Q: What does revPBE+D3(BJ) give for a 2D slab of ordered In₀.₅Al₀.₅Se (remark: doubtful)?
A: The electron affinity χ is 4.09 eV.

Task: estimate the DFT (LDA) result for MgCdSTe(11-20) surface (R3m) (6.5 Å film).
Answer: electron affinity χ 3.76 eV

Q: What does DFT (r2SCAN) give for a 2D slab of ordered WSe₀.₅Te₁.₅ (Pm) (1 layer) (remark: doubtful)?
A: The electron affinity χ is 4.49 eV.

Task: estimate the DFT (PBEsol) result for the (100) surface of InScO3 (C2/m) (11.5 Å film).
Answer: electron affinity χ 4.16 eV

Task: estimate the DFT (LDA) result for B₆P(0001) surface (R-3m) (7.9 Å film).
Answer: electron affinity χ 4.53 eV

Task: estimate the DFT (PBE) result for a neutral selenium-on-germanium antisite defect in a sheet of GeSe₂ (36-atom cell).
Answer: electron affinity χ 5.59 eV

Task: estimate the DFT (PBE) result for a (11-20) slab of LaYSb₂ (lanthanum yttrium antimonide) (R-3m) (4.5 Å film).
Answer: electron affinity χ 3.47 eV

Task: estimate the HSE06@PBE result for the (100) surface of YInN2 (P4/nmm) (6.9 Å film).
Answer: electron affinity χ 3.46 eV

Q: What does DFT (PBE) give for theta-Al₂O₃(100) surface (C2/m) (5.7 Å film)?
A: The electron affinity χ is 2.78 eV.
Measurements on Al2O3 (phase not stated) find an electron affinity of 1 eV.

Q: What does vdW-DF give for a (100) slab of SnSi₂ (tin silicide) (Imma) (6.1 Å film, hydrogen-capped)?
A: The electron affinity χ is 3.70 eV.

Q: What does DFT (PBEsol) give for ordered In₀.₅Ga₀.₅N(11-20) surface (P3m1) (10.1 Å film)?
A: The electron affinity χ is 4.68 eV.

Task: estimate the DFT (r2SCAN) result for ordered GaAs₀.₂₅Sb₀.₇₅(010) surface (Cm) (4.3 Å film).
Answer: electron affinity χ 3.82 eV

Task: estimate the DFT (r2SCAN) result for the (110) surface of Sc4InN5 (I4/mmm) (9.0 Å film).
Answer: electron affinity χ 2.69 eV

Task: estimate the DFT (LDA) result for a (11-20) slab of MgAl₂N₂ (magnesium aluminum nitride) (R-3m) (6.1 Å film).
Answer: electron affinity χ 3.20 eV

Task: estimate the DFT (PBEsol) result for a 2D slab of Ga₆Se₃Te₂S (remark: doubtful).
Answer: electron affinity χ 3.64 eV

Task: estimate the DFT (PBE) result for In₅NP₂As₂(11-20) surface (R3m) (6.2 Å film).
Answer: electron affinity χ 4.40 eV